DFT (PBE) run on BRhTa (Pnma, no. 62) finished: theoretical density = 13.16 g/cc, formation energy ΔEcp relative to the most competing phases = 111 meV atom⁻¹, cohesive energy Ec = 7.28 eV/atom, Fermi-level density of states = 0.66 per eV per atom
DFT (r2SCAN) run on BeO3Th (Pm-3m, no. 221) finished: theoretical density = 9.94 g/cc, formation energy ΔEcp relative to the most competing phases = 395 meV atom⁻¹, cohesive energy Ec = 6.96 eV/atom
DFT (PBE) run on BO3V (P-1, no. 2) finished: theoretical density = 4.41 g/cc, cohesive energy Ec = 6.47 eV/atom
r2SCAN+rVV10 run on ThCr2Si2-type As2BaRu2 (I4/mmm, no. 139) finished: theoretical density = 7.69 g/cc, formation energy ΔEcp relative to the most competing phases = -146 meV atom⁻¹, cohesive energy Ec = 5.16 eV/atom, Fermi-level density of states = 0.33 per eV per atom
r2SCAN+U run on Cl2FTi (Immm, no. 71) finished: theoretical density = 2.67 g/cc, formation energy ΔEcp relative to the most competing phases = -39 meV atom⁻¹
DFT (r2SCAN) run on BaSrBi (I4/mmm) finished: theoretical density = 5.60 g/cc, formation energy ΔEcp relative to the most competing phases = -15 meV atom⁻¹, cohesive energy Ec = 3.05 eV/atom, Fermi-level density of states = 0.20 per eV per atom
DFT (r2SCAN) run on BrLaMoO4 (Pc, no. 7) finished: theoretical density = 5.37 g/cc, formation energy ΔEcp relative to the most competing phases = -36 meV atom⁻¹, cohesive energy Ec = 5.87 eV/atom
DFT (r2SCAN) run on CsNaAu2 (P4/mmm) finished: theoretical density = 7.80 g/cc, cohesive energy Ec = 2.43 eV/atom, Fermi-level density of states = 0.057 per eV per atom
DFT (r2SCAN) run on AgAsF6I2 (P2/m, no. 10) finished: theoretical density = 4.23 g/cc, formation energy ΔEcp relative to the most competing phases = 0 meV atom⁻¹, cohesive energy Ec = 3.02 eV/atom
r2SCAN+U run on CaCr2O4 (Fd-3m) finished: theoretical density = 4.21 g/cc [experiment: CaCr2O4 (phase not stated): density = 4.8 g/cm³ (pycnometry)]
DFT (r2SCAN) run on N2SeZr2 (P-3m1, no. 164) finished: theoretical density = 6.26 g/cc, formation energy ΔEcp relative to the most competing phases = 13 meV atom⁻¹, cohesive energy Ec = 6.58 eV/atom
r2SCAN+U run on F6ZnZr (R-3, no. 148) finished: theoretical density = 3.82 g/cc
DFT (r2SCAN) run on spinel Cr2MgO4 finished: theoretical density = 4.42 g/cc, cohesive energy Ec = 5.50 eV/atom [experiment: density = 4.415 g/cm³ (picrochromite, spinel, 299 K, X-ray diffraction)]
r2SCAN+rVV10 run on Be2CsO8RbV2 (P-3m1, no. 164) finished: theoretical density = 3.85 g/cc, formation energy ΔEcp relative to the most competing phases = 24 meV atom⁻¹, cohesive energy Ec = 5.69 eV/atom
r2SCAN+rVV10 run on CsNb3S6 (P-62m, no. 189) finished: theoretical density = 3.89 g/cc, cohesive energy Ec = 5.37 eV/atom, Fermi-level density of states = 0.52 per eV per atom
r2SCAN+rVV10 run on Nd(OH)3·H2O (Pnma) finished: theoretical density = 3.93 g/cc, formation energy ΔEcp relative to the most competing phases = 43 meV atom⁻¹
DFT (r2SCAN) run on CuLiMo2Na2O8 (C2/m, no. 12) finished: theoretical density = 4.06 g/cc, formation energy ΔEcp relative to the most competing phases = 45 meV atom⁻¹, cohesive energy Ec = 4.99 eV/atom
r2SCAN+rVV10 run on Na2NiO2 (Cmc21), no spin finished: theoretical density = 3.95 g/cc, cohesive energy Ec = 3.98 eV/atom
DFT (PBE) run on Cl9CsZr2 (P-6m2, no. 187) finished: theoretical density = 2.32 g/cc, cohesive energy Ec = 4.10 eV/atom
DFT (PBE) run on layered LiO2Rh finished: theoretical density = 6.08 g/cc, formation energy ΔEcp relative to the most competing phases = 9 meV atom⁻¹, cohesive energy Ec = 4.61 eV/atom
DFT (PBE) run on K2Au3Tl (Pmma) finished: theoretical density = 8.15 g/cc, formation energy ΔEcp relative to the most competing phases = -5 meV atom⁻¹, cohesive energy Ec = 2.44 eV/atom, Fermi-level density of states = 0.109 per eV per atom
DFT (r2SCAN) run on LiPt2 (P63/mmc) finished: theoretical density = 13.18 g/cc, cohesive energy Ec = 4.72 eV/atom, Fermi-level density of states = 0.71 per eV per atom
r2SCAN+rVV10 run on Bi3ClF4O2 (P-1, no. 2) finished: theoretical density = 7.65 g/cc, formation energy ΔEcp relative to the most competing phases = 94 meV atom⁻¹, cohesive energy Ec = 3.86 eV/atom
r2SCAN+U run on Y2AlCrO6 (P21/c) finished: theoretical density = 5.53 g/cc, formation energy ΔEcp relative to the most competing phases = 3 meV atom⁻¹
DFT (PBE) run on LiNi2P2 (I4/mmm, no. 139) finished: theoretical density = 4.72 g/cc, formation energy ΔEcp relative to the most competing phases = -12 meV atom⁻¹, cohesive energy Ec = 4.24 eV/atom, Fermi-level density of states = 0.51 per eV per atom
DFT (r2SCAN) run on AlOs2 (I4/mmm, no. 139) finished: theoretical density = 16.49 g/cc, formation energy ΔEcp relative to the most competing phases = 170 meV atom⁻¹, cohesive energy Ec = 6.76 eV/atom, Fermi-level density of states = 0.75 per eV per atom
DFT (r2SCAN) run on GaGe2La2 (Amm2, no. 38) finished: theoretical density = 6.58 g/cc, formation energy ΔEcp relative to the most competing phases = 10 meV atom⁻¹, cohesive energy Ec = 4.57 eV/atom, Fermi-level density of states = 0.44 per eV per atom
r2SCAN+U run on CrO6RuSr2 (P4/mmm, no. 123) finished: theoretical density = 5.97 g/cc, formation energy ΔEcp relative to the most competing phases = 28 meV atom⁻¹
r2SCAN+U run on FeLiMn2O4 (I-42m, no. 121) finished: theoretical density = 4.04 g/cc
r2SCAN+U run on GdFeO3-type LaO3V finished: theoretical density = 6.50 g/cc
r2SCAN+U run on pyrochlore Lu2O7V2 finished: theoretical density = 7.71 g/cc, formation energy ΔEcp relative to the most competing phases = 35 meV atom⁻¹
DFT (r2SCAN) run on Sr2Ta2W2O13 (I4/mmm) finished: theoretical density = 7.42 g/cc, formation energy ΔEcp relative to the most competing phases = 104 meV atom⁻¹, cohesive energy Ec = 6.67 eV/atom